Computed values

[optB88-vdW] ordered TaAs0.5P0.5(010) slab (space group Imm2), 10.1 Å film: density of states within about 0.2 eV of the Fermi energy = 0.465 states/eV per atom